* fragmentation of surface-bound Ir(cyclo[C(CHCH₃)CHCHCHCH])(cod) into Ir(cod) and cyclo[C(CHCH₃)CHCHCHCH] adsorbates on iridium (111), cod: 1,5-cyclooctadiene: harmonic transition-state theory on rev-vdW-DF2 (remark: this method missed its lab check on barriers; an adsorbate's ring lies on the surface, and has nearly left its metal) log10(k1/s⁻¹), forward step, T = 200 °C 9.9, log10(k1/s⁻¹), forward step, T = 300 °C 10.6, log10(k1/s⁻¹), forward step, T = 400 °C 11.0
* CH₃OH* → CH₃O* + H* on Rh(111) with 2.5 Me-amd per nm², 1.57 nm² cell, Me-amd: N,N'-dimethylacetamidinate: harmonic transition-state theory on r2SCAN+rVV10//rev-vdW-DF2 (remark: the same calculation in rev-vdW-DF2 missed its lab check on clean surfaces' barriers; the slab's lower magnetic state isn't used) log10(k1/s⁻¹), forward step, T = 200 °C 6.0, log10(k1/s⁻¹), forward step, T = 300 °C 6.9, log10(k1/s⁻¹), forward step, T = 400 °C 7.6, log10 of the reverse reaction rate per site in s⁻¹ at unit coverages and 300 °C 5.5